Computed values

crystal	system	theory	remark	result
amorphous HfO2 on amorphous InGaZn4O7	model's 37 O atoms bonded to three Hf in the amorphous HfO2 in a stack	PBEsol on HSE06 geometries	atoms' shifts narrowly missed their lab check; one small model of the interface; includes this model's interface dipole	average initial-state O 1s core-level shift relative to the mean binding energy inside the amorphous InGaZn4O7 -0.87 eV; lower end of the range of initial-state O 1s binding energy shifts from the average line inside the amorphous InGaZn4O7 -1.25 eV; upper end of the range of initial-state O 1s binding-energy shifts from the average line inside the a-InGaZn4O7 -0.44 eV
amorphous In-Ga-Zn-O (In:Ga:Zn = 2:2:1)	98 O atoms, defect-free quenched configuration #8	r2SCAN	not checked against measurements; a learned potential made the glass	mean initial-state ΔEB(O 1s) of the 10 atoms bonded to 1 In, 1 Ga and 1 Zn (vs. mean of all O) -0.17 eV; mean initial-state ΔEB(O 1s) of the 4 atoms bonded to 1 In, 1 Ga and 2 Zn (vs. mean of all O) 0.22 eV